Compound, Case, Functional, Remark, Result
neutral Mo atom interacting with a neutral In atom in vacuum, "lowest state found, referenced to the free atoms", scalar-relativistic LDA, not checked against measurements, interaction potential at an internuclear distance of 2.4 Å -1.255 eV; interaction potential at an internuclear distance of 2.6 Å -1.719 eV
neutral Cd atom interacting with a neutral W atom in vacuum, "lowest state found, referenced to the free atoms", scalar-relativistic r2SCAN, not checked against measurements, interaction potential at an internuclear distance of 0.4 Å 7929.3 eV; interaction potential at an internuclear distance of 0.45 Å 5470.6 eV; interaction potential at an internuclear distance of 0.5 Å 3875.5 eV; interaction potential at an internuclear distance of 0.6 Å 2099.9 eV; interaction potential at an internuclear distance of 0.7 Å 1202.6 eV; interaction potential at an internuclear distance of 0.8 Å 703.7 eV
neutral Li atom interacting with a neutral Ba atom in vacuum, "lowest state found, referenced to the free atoms", scalar-relativistic MP2, "not checked against measurements; less sure, as one determinant describes the pair poorly", interaction potential at an internuclear distance of 0.5 Å 407.0 eV
neutral Cl atom interacting with a neutral Br atom in vacuum, "lowest state found, referenced to the free atoms", scalar-relativistic Hartree-Fock, not checked against measurements, interaction potential at an internuclear distance of 0.2 Å 11033.4 eV; interaction potential at an internuclear distance of 0.25 Å 6762.4 eV; interaction potential at an internuclear distance of 0.3 Å 4391.7 eV; interaction potential at an internuclear distance of 0.35 Å 3014.1 eV; interaction potential at an internuclear distance of 0.4 Å 2170.2 eV; interaction potential at an internuclear distance of 0.45 Å 1605.3 eV
an isolated pair of neutral In and La atoms, "lowest electronic state found, relative to the separate atoms", scalar-relativistic Hartree-Fock, not checked against measurements, interaction potential at an internuclear distance of 1.4 Å 66.19 eV; interaction potential at an internuclear distance of 1.5 Å 47.12 eV; interaction potential at an internuclear distance of 1.6 Å 33.65 eV; interaction potential at an internuclear distance of 1.8 Å 17.21 eV; interaction potential at an internuclear distance of 2 Å 8.844 eV; interaction potential at an internuclear distance of 2.2 Å 4.436 eV
neutral S atom interacting with a neutral Bi atom in vacuum, "lowest state found, referenced to the free atoms", scalar-relativistic MP2, not checked against measurements, interaction potential at an internuclear distance of 0.4 Å 3691.7 eV; interaction potential at an internuclear distance of 0.45 Å 2636.4 eV; interaction potential at an internuclear distance of 0.6 Å 1106.3 eV; interaction potential at an internuclear distance of 0.7 Å 663.3 eV; interaction potential at an internuclear distance of 0.8 Å 405.0 eV; interaction potential at an internuclear distance of 0.9 Å 254.5 eV
neutral K atom interacting with a neutral Lu atom in vacuum, "lowest state found, referenced to the free atoms", scalar-relativistic r2SCAN, not checked against measurements, interaction potential at an internuclear distance of 0.7 Å 573.1 eV; interaction potential at an internuclear distance of 0.8 Å 349.0 eV; interaction potential at an internuclear distance of 0.9 Å 217.4 eV; interaction potential at an internuclear distance of 1 Å 140.3 eV; interaction potential at an internuclear distance of 1.1 Å 92.41 eV; interaction potential at an internuclear distance of 1.2 Å 62.40 eV
an isolated pair of neutral Ne and Xe atoms, "lowest electronic state found, relative to the separate atoms", scalar-relativistic LDA, the same calculation in r2SCAN missed its lab check on noble gases' repulsion below 80 eV, interaction potential at an internuclear distance of 0.5 Å 1042.9 eV; interaction potential at an internuclear distance of 0.6 Å 606.7 eV; interaction potential at an internuclear distance of 0.7 Å 378.4 eV; interaction potential at an internuclear distance of 0.8 Å 237.4 eV; interaction potential at an internuclear distance of 0.9 Å 147.9 eV; interaction potential at an internuclear distance of 1 Å 93.38 eV
neutral Sr atom interacting with a neutral La atom in vacuum, "lowest state found, referenced to the free atoms", scalar-relativistic LDA, not checked against measurements, interaction potential at an internuclear distance of 0.8 Å 608.2 eV; interaction potential at an internuclear distance of 0.9 Å 390.5 eV; interaction potential at an internuclear distance of 1 Å 260.9 eV; interaction potential at an internuclear distance of 1.1 Å 177.9 eV; interaction potential at an internuclear distance of 1.2 Å 122.1 eV; interaction potential at an internuclear distance of 1.3 Å 84.48 eV
neutral Mn atom interacting with a neutral Ru atom in vacuum, "lowest state found, referenced to the free atoms", scalar-relativistic Hartree-Fock, not checked against measurements, interaction potential at an internuclear distance of 2 Å 3.064 eV
neutral Rh atom interacting with a neutral Ag atom in vacuum, "lowest state found, referenced to the free atoms", scalar-relativistic LDA, not checked against measurements, interaction potential at an internuclear distance of 1.4 Å 34.18 eV; interaction potential at an internuclear distance of 1.5 Å 20.82 eV; interaction potential at an internuclear distance of 1.6 Å 12.26 eV; interaction potential at an internuclear distance of 1.8 Å 3.295 eV; interaction potential at an internuclear distance of 2 Å -0.514 eV; interaction potential at an internuclear distance of 2.2 Å -2.061 eV
neutral He atom interacting with a neutral Te atom in vacuum, "lowest state found, referenced to the free atoms", scalar-relativistic r2SCAN, not checked against measurements, interaction potential at an internuclear distance of 2.4 Å 0.347 eV; interaction potential at an internuclear distance of 2.6 Å 0.185 eV; interaction potential at an internuclear distance of 2.8 Å 0.098 eV; interaction potential at an internuclear distance of 3 Å 0.051 eV
neutral Ru atom interacting with a neutral Te atom in vacuum, "lowest state found, referenced to the free atoms", scalar-relativistic ωB97M-V, not checked against measurements, interaction potential at an internuclear distance of 0.35 Å 8751.0 eV; interaction potential at an internuclear distance of 0.4 Å 6029.7 eV; interaction potential at an internuclear distance of 0.45 Å 4351.4 eV; interaction potential at an internuclear distance of 0.5 Å 3238.9 eV; interaction potential at an internuclear distance of 0.6 Å 1851.8 eV; interaction potential at an internuclear distance of 0.7 Å 1065.1 eV
neutral O atom interacting with a neutral Zn atom in vacuum, "lowest state found, referenced to the free atoms", scalar-relativistic r2SCAN, not checked against measurements, interaction potential at an internuclear distance of 0.9 Å 50.22 eV; interaction potential at an internuclear distance of 1 Å 28.84 eV; interaction potential at an internuclear distance of 1.1 Å 15.61 eV; interaction potential at an internuclear distance of 1.2 Å 7.608 eV; interaction potential at an internuclear distance of 1.3 Å 2.926 eV; interaction potential at an internuclear distance of 1.4 Å 0.326 eV
neutral Ca atom interacting with a neutral Ni atom in vacuum, "lowest state found, referenced to the free atoms", scalar-relativistic PBE0, not checked against measurements, interaction potential at an internuclear distance of 0.5 Å 1046.9 eV; interaction potential at an internuclear distance of 0.6 Å 544.9 eV; interaction potential at an internuclear distance of 0.7 Å 294.3 eV; interaction potential at an internuclear distance of 0.8 Å 168.5 eV; interaction potential at an internuclear distance of 0.9 Å 101.1 eV; interaction potential at an internuclear distance of 1 Å 61.79 eV
neutral Ru atom interacting with a neutral Xe atom in vacuum, "lowest state found, referenced to the free atoms", scalar-relativistic MP2, not checked against measurements, interaction potential at an internuclear distance of 0.9 Å 421.4 eV; interaction potential at an internuclear distance of 1 Å 274.1 eV; interaction potential at an internuclear distance of 1.1 Å 178.2 eV; interaction potential at an internuclear distance of 1.2 Å 116.5 eV; interaction potential at an internuclear distance of 1.3 Å 76.60 eV; interaction potential at an internuclear distance of 1.4 Å 49.85 eV
neutral Br atom interacting with a neutral Hg atom in vacuum, "lowest state found, referenced to the free atoms", scalar-relativistic MP2, not checked against measurements, interaction potential at an internuclear distance of 0.5 Å 3323.2 eV; interaction potential at an internuclear distance of 0.6 Å 1772.3 eV; interaction potential at an internuclear distance of 0.7 Å 1026.7 eV; interaction potential at an internuclear distance of 0.8 Å 623.2 eV; interaction potential at an internuclear distance of 0.9 Å 383.6 eV; interaction potential at an internuclear distance of 1 Å 238.3 eV
neutral Rh atom interacting with a neutral Hf atom in vacuum, "lowest state found, referenced to the free atoms", scalar-relativistic PBE0, "not checked against measurements; lacks spin-orbit coupling, which matters here", interaction potential at an internuclear distance of 1.8 Å -2.561 eV; interaction potential at an internuclear distance of 2 Å -4.411 eV
an isolated pair of neutral Ca atoms, "lowest electronic state found, relative to the separate atoms", scalar-relativistic r2SCAN, not checked against measurements, interaction potential at an internuclear distance of 0.2 Å 7782.3 eV; interaction potential at an internuclear distance of 0.25 Å 5001.1 eV; interaction potential at an internuclear distance of 0.3 Å 3302.8 eV; interaction potential at an internuclear distance of 0.35 Å 2265.2 eV; interaction potential at an internuclear distance of 0.4 Å 1610.9 eV; interaction potential at an internuclear distance of 0.45 Å 1176.8 eV
neutral S atom interacting with a neutral Ti atom in vacuum, "lowest state found, referenced to the free atoms", scalar-relativistic LDA, not checked against measurements, interaction potential at an internuclear distance of 0.15 Å 12008.2 eV; interaction potential at an internuclear distance of 0.2 Å 6882.8 eV; interaction potential at an internuclear distance of 0.25 Å 4401.7 eV; interaction potential at an internuclear distance of 0.3 Å 2954.7 eV; interaction potential at an internuclear distance of 0.35 Å 2012.8 eV; interaction potential at an internuclear distance of 0.4 Å 1417.9 eV
an isolated pair of neutral B and Sb atoms, "lowest electronic state found, relative to the separate atoms", scalar-relativistic ωB97M-V, not checked against measurements, interaction potential at an internuclear distance of 0.9 Å 74.08 eV; interaction potential at an internuclear distance of 1 Å 47.84 eV; interaction potential at an internuclear distance of 1.1 Å 31.01 eV; interaction potential at an internuclear distance of 1.2 Å 19.72 eV; interaction potential at an internuclear distance of 1.3 Å 11.96 eV; interaction potential at an internuclear distance of 1.4 Å 6.657 eV
neutral Ca atom interacting with a neutral Mo atom in vacuum, "lowest state found, referenced to the free atoms", scalar-relativistic ωB97M-V, not checked against measurements, interaction potential at an internuclear distance of 0.25 Å 8892.3 eV; interaction potential at an internuclear distance of 0.3 Å 5895.7 eV; interaction potential at an internuclear distance of 0.35 Å 4061.3 eV; interaction potential at an internuclear distance of 0.4 Å 2807.5 eV; interaction potential at an internuclear distance of 0.45 Å 2010.7 eV; interaction potential at an internuclear distance of 0.5 Å 1483.4 eV
an isolated pair of neutral Ti and Zn atoms, "lowest electronic state found, relative to the separate atoms", scalar-relativistic PBE0, not checked against measurements, interaction potential at an internuclear distance of 0.5 Å 1149.0 eV; interaction potential at an internuclear distance of 0.6 Å 603.8 eV; interaction potential at an internuclear distance of 0.7 Å 344.9 eV; interaction potential at an internuclear distance of 0.8 Å 210.8 eV; interaction potential at an internuclear distance of 0.9 Å 133.7 eV; interaction potential at an internuclear distance of 1 Å 85.84 eV
neutral Ne atom interacting with a neutral Tl atom in vacuum, "lowest state found, referenced to the free atoms", scalar-relativistic r2SCAN, not checked against measurements, interaction potential at an internuclear distance of 0.6 Å 698.9 eV; interaction potential at an internuclear distance of 0.7 Å 412.1 eV; interaction potential at an internuclear distance of 0.8 Å 254.2 eV